According to RPBE, the (112)[1-10] symmetric tilt grain boundary in C11b MoSi2 (boundary-normal tension at 0 K under lateral constraint, 42-site bicrystal cell (narrowest 4.5 Å across), GB-to-GB distance 14 Å) (remark: not checked against measurements) has a change in the ideal tensile strength from the perfect crystal's (that being pulled the same way in its smallest cell) of -30.1 %.